First-principles data

## I41/amd Mo2N(001) on Fddd Ag2SeO4(001)
r2SCAN+rVV10 with HSE06 band edges results
remark: this method failed a lab check: a barrier's change between two metals on one substrate
electron barrier: 0.37 eV
hole barrier: 1.66 eV

## cubic Ge(110)/orthorhombic PbZrO3(001) stack
r2SCAN+rVV10 results
work of separation: 0.85 J/m²
shortest distance across: 1.88 Å
interface dipole: 1.62 eV

## YAg contact to 6H-SiC(000-1)
DFT (r2SCAN) results
interface energy: 1.55 J/m²

## cubic LaSn3(111)/chalcopyrite MgGeP2(100) stack
r2SCAN+rVV10 results
shortest distance across: 2.53 Å
interface dipole: -0.78 eV

## Be(0001) on a Ta-ended Ta2N(0001) (ε-Fe2N structure) substrate
r2SCAN+rVV10 results
spacing: 1.91 Å

## Si0.5Ge0.5/Si(001) heterojunction with Bi on an interfacial Ge or Si site, 2D concentration of 1.69×10¹⁴ atoms per cm²
hybrid DFT (HSE06) results
remark: the alloy is an ordered stand-in
segregation energy (from the interior of Si): -0.01 eV
segregation energy (from the interior of Si0.5Ge0.5): -0.04 eV
partition energy (inside Si0.5Ge0.5 less inside Si): 0.03 eV

## film of chalcopyrite CuInTe2(110) on trigonal SiO2(01-11)
r2SCAN+rVV10 with HSE06 band edges results
valence offset (film less substrate): 3.42 eV
conduction offset (film less substrate): -3.61 eV

## Ge segregated at the SiO2/Si(110) interface on the Si site, graded interface model, 2D concentration of 1.59×10¹⁴ atoms per cm²
DFT (r2SCAN) results
remark: energies inside the oxide are probably several eV too high; an idealized interface; this method failed its lab check
energy relative to the main interface site (in place of Si, in the interior of Si): 0.11 eV
energy relative to the main interface site (in place of Si, in the fifth atomic layer of Si): 0.11 eV
energy relative to the main interface site (in place of Si, in the first atomic layer of Si): 0.71 eV
energy relative to the main interface site (in place of Si, in the second atomic layer of Si): 0.00 eV
energy relative to the main interface site (in place of O, in the interior of SiO2): 2.99 eV
energy relative to the main interface site (in place of Si, in the interior of SiO2): 3.97 eV

## cubic RbI(100)/hexagonal BN(0001) stack
r2SCAN+rVV10 results
work of separation: 0.23 J/m²
shortest distance across: 3.50 Å
interface dipole: 0.28 eV

## WSi3 on amorphous ZrO2
r2SCAN with HSE06 band edges results
remark: a learned potential made the glass; doubtful
hole barrier: 3.971 eV

## P63mc ZnO(10-10) on 4H SiC(11-20)
r2SCAN+rVV10 with HSE06 band edges results
remark: this method missed its lab check
valence offset (film less substrate): -1.79 eV
conduction offset (film less substrate): -2.40 eV

## W(110) on TaB(111) (CrB structure)
r2SCAN+rVV10 results
work of separation: 5.49 J/m²
work of adhesion (at most twice the metal's surface energy): 5.49 J/m²
contact angle: 66 degrees
spacing: 1.88 Å

## cubic TiIr3(110)/orthorhombic Sc2Se3(001) contact
r2SCAN+rVV10 with HSE06 band edges results
remark: this method failed a lab check: a barrier's change between two metals on one substrate
electron barrier: 0.34 eV
hole barrier: 0.91 eV

## Fm-3m NbN(100) on P21/c NdSe2(100)
r2SCAN+rVV10 results
shortest distance across: 2.78 Å
interface dipole: -1.17 eV

## tetragonal LaOF(100)/orthorhombic Si2CN4(100) stack
r2SCAN+rVV10 results
work of separation: 1.61 J/m²
shortest distance across: 1.62 Å
interface dipole: -2.58 eV

## La0.7Zn0.3O1.16N0.13/GaN interface
DFT (r2SCAN) results
remark: a learned potential made the glass
insulator density: 5.847 g/cm³
insulator's optical permittivity: 4.362